Calculated properties

Task: estimate the DFT (r2SCAN) result for Ga2AsCl in Pmn2_1.
Answer: V/N 26.4 Å^3/atom